{"formula": "α-cristobalite SiO2(101) with a single-silanol surface concentration of 4.9 × 10¹⁴ cm⁻²", "case": "reaction O-H* + SiH3(NsBu2) → O-SiH2(NsBu2)* + H2 (first ligand exchange; NsBu2 = di-sec-butylamido), slab area 1.63 nm² per cell", "xc": "RPBE//r2SCAN+rVV10", "remark": "r2SCAN+rVV10 missed its lab check on barriers", "activation barrier (from the adsorbed state) [eV]": 1.58, "transition-state energy (relative to the separated reactants) [eV]": 1.84, "reverse barrier (from the adsorbed products) [eV]": 2.25, "overall barrier (largest rise from any state to a later one, desorption included) [eV]": 1.84}
{"formula": "β-Si3N4 (0001) surface with NH2 and NH densities of 6.0 and 6.0 nm⁻², respectively", "case": "reaction N-H* + Sb(OEt)3 → N-Sb(OEt)2* + EtOH (first ligand exchange), periodic surface cell, 1.50 nm²", "xc": "rev-vdW-DF2//r2SCAN+rVV10", "remark": "r2SCAN+rVV10 missed its lab check on barriers", "activation barrier (from the adsorbed state) [eV]": 0.84, "transition-state energy (relative to the separated reactants) [eV]": -0.01, "reverse barrier (from the adsorbed products) [eV]": 0.69, "overall barrier (largest rise from any state to a later one, desorption included) [eV]": 0.84}
{"formula": "Br/Ge(111) at a coverage of one Br on every top-layer Ge atom", "case": "etch step (*Ge)3GeBr + H(g) → (*Ge)2GeHBr + *Ge• (H• breaking the Ge-Ge back bond), supercell cross-section 1.25 nm²", "xc": "HSE06-D3(BJ)//r2SCAN+rVV10", "remark": "this method missed its lab check on barriers; a lower path may exist; for an etchant aimed at that atom, though a free one may go elsewhere; semilocal DFT tends to lower or remove radicals' barriers; the saddle may be that of another motion", "activation barrier (from the adsorbed state) [eV]": 0.28, "transition-state energy (relative to the separated reactants) [eV]": 0.25, "overall barrier (largest rise from any state to a later one) [eV]": 0.28}